First-principles data

When Cr interstitial migration in TeZn (charge state 0, unpaired electrons: 4) is calculated with HSE06 hybrid DFT (remark: The search reached its limit of time before it had tried every likely hop, so a lower path is likelier than usual; In r2SCAN, at the highest saddle, a mostly filled level lies 0.15 eV above the host's conduction edge, so with that method's gap the defect may not hold this charge there; The lowest form's or the saddle's largest moves, in the smaller cell and then in HSE06, add up to over 0.8 Å, so HSE06's value is less sure), the migration barrier in all three dimensions is 0.84 eV.
When vacancy-mediated La self-diffusion in CoLaO6Te [P312] (ion charge: 3, path: the easiest) is calculated with r2SCAN+U on a learned potential's paths, the migration energy ΔE_m is 2.56 eV.
We ran HSE06 on a learned potential's paths on vacancy-mediated Y self-diffusion in Mo4O15Y2 [P2_1/c] (ion charge: 3, path: the easiest) (remark: In the semilocal functional, the barrier in all three directions came out 0.31 eV below that of the easiest path, which can't be so. The two calculations each had a search of their own, and differ in their size corrections or in the hops that they took to DFT, so both are that unsure. HSE06's barrier rests on the search for the easiest path, and may be as unsure) and found that its migration energy ΔE_m is 2.71 eV.
When F migration by the interstitial mechanism in CdTe [F-43m] (zinc-blende, charge -1) is calculated with r2SCAN meta-GGA, the migration barrier in all three dimensions is 0.98 eV.
When C interstitial migration in N4Si3 (β-phase, charge state -2) is calculated with HSE06 hybrid DFT (remark: this method missed its lab check), the ΔE_m ([0 0 1] direction) is 1.87 eV.
When La interstitial migration in GaInO4Zn [P2/m] (ordered crystalline, charge state +3) is calculated with HSE06 hybrid DFT (remark: In r2SCAN another form that isn't compact lies up to 0.5 eV below the one that the barrier counts from), the barrier to migration in the [0 1 0] direction is 2.18 eV.
When Na interstitial migration in Se2W (bulk 2H, charge state +1) is calculated with RPA+ on HSE06's orbitals (remark: r2SCAN's barrier changed by -0.11 eV from the smaller supercell to the larger, so it may not be converged in the cell's size; this method missed its lab check), the migration energy within the (0 0 1) plane is 1.18 eV.
We ran r2SCAN on a learned potential's paths on vacancy-mediated W self-diffusion in TiW3 [Fm-3m] (path: the easiest) and found that its migration energy ΔE_m is 2.68 eV.
We ran HSE06 hybrid DFT on B interstitial migration in HfO4Si (zircon-type, charge state -1) (remark: this method missed its lab check) and found that its ΔE_m ([0 1 0] direction) is 1.34 eV.
We ran r2SCAN meta-GGA on As migration by the interstitial mechanism in LiTaO3 [R3c] (rhombohedral, charge +3) and found that its migration barrier in all three dimensions is 2.96 eV.
We ran r2SCAN meta-GGA on Li interstitial migration in FOY (rhombohedral, charge state +1) (remark: The lowest form's or the saddle's largest moves, in the smaller cell and then in HSE06, add up to over 0.8 Å, so HSE06's value is less sure; this method missed its lab check) and found that its migration energy within the (0 0 1) plane is 1.99 eV.
When Ag (Fm-3m) is measured, the activation energy of diffusion is 39.3 kcal/mol (for Sn, dilute impurity, radioactive tracer). We ran r2SCAN meta-GGA on vacancy-assisted diffusion of substitutional Sn on Ag sites in Ag and found that its migration barrier in all three dimensions is 0.66 eV, its highest solute-jump saddle-point energy E_sp is 0.49 eV, its diffusion activation energy is 1.34 eV, its vacancy formation energy is 0.86 eV and its binding energy of the solute-vacancy pair (positive when bound) is 0.18 eV.
We ran r2SCAN on a learned potential's paths on vacancy-mediated O self-diffusion in pyrochlore Gd2O7Sn2 (ion charge: -2, path: the easiest) and found that its migration energy ΔE_m is 0.82 eV.
When S migration by the vacancy mechanism in Si [Fd-3m] (diamond-cubic, on Si's site, paired with a vacancy of Si, charge +1, unpaired electrons: 1) is calculated with r2SCAN meta-GGA (remark: The lowest form's or the saddle's largest moves, in the smaller cell and then in HSE06, add up to over 0.8 Å, so HSE06's value is less sure), the migration barrier in all three dimensions is 2.08 eV and the highest solute-jump saddle-point energy E_sp is 1.83 eV.
When vacancy-assisted diffusion of substitutional Sn on Al sites in Al2O3 (corundum, charge state -2) is calculated with RPA+ on HSE06's orbitals (remark: 1 of the search's elastic bands or relaxations gave no result, which could hide a lower path; this method missed its lab check), the migration energy within the (0 0 1) plane is 2.48 eV.
We ran r2SCAN meta-GGA on vacancy-assisted diffusion of substitutional Ga on C sites in C (diamond-cubic, charge state -2, unpaired electrons: 1) (remark: r2SCAN's barrier changed by -0.39 eV from the smaller supercell to the larger, so it may not be converged in the cell's size; this method missed its lab check) and found that its migration energy for three-dimensional diffusion is 8.17 eV.
When vacancy-assisted diffusion of substitutional Zn on Rh sites in Rh is calculated with r2SCAN meta-GGA, the migration barrier in all three dimensions is 1.67 eV, the highest solute-jump saddle-point energy E_sp is 0.71 eV, the diffusion activation energy is 3.48 eV, the vacancy formation energy is 1.81 eV and the binding energy of the solute-vacancy pair (positive when bound) is 0.01 eV.
When Zn migration by the interstitial mechanism in GaN (wurtzite, charge +2) is calculated with RPA+ on r2SCAN's orbitals (remark: this method missed its lab check), the migration energy within the (0 0 1) plane is 1.23 eV.
When Ga migration by the interstitial mechanism in ZrO2 (monoclinic, charge +3) is calculated with r2SCAN meta-GGA (remark: this method missed its lab check), the migration energy within the (1 0 0) plane is 2.31 eV.
When Fe interstitial migration in OZn (charge state +2, unpaired electrons: 4) is calculated with r2SCAN meta-GGA, the migration barrier within the (0 0 1) plane is 0.29 eV and the upper bound on the 3D migration barrier is 0.50 eV.
We ran HSE06 hybrid DFT on Na interstitial migration in OSn [P4/nmm] (tetragonal, charge state +1) and found that its migration barrier within the (0 0 1) plane is 0.50 eV.
When Ru interstitial migration in In2O3 (bixbyite, charge state +2) is calculated with r2SCAN meta-GGA (remark: At the highest saddle the closed shell isn't the lowest electronic state; If the spin changes on the way, to 2 unpaired electrons, the barrier in r2SCAN could be as low as 2.16 eV; this method missed its lab check), the migration energy for three-dimensional diffusion is 2.80 eV.
When Be interstitial migration in BeCd3S4 [I-42m] (ion charge: 2, path: the easiest) is calculated with HSE06 on a learned potential's paths, the migration energy ΔE_m is 1.35 eV.
When vacancy-mediated S self-diffusion in Bi4Rh7S4 [C2/m] (path: the easiest) is calculated with r2SCAN on a learned potential's paths, the migration energy ΔE_m is 2.80 eV.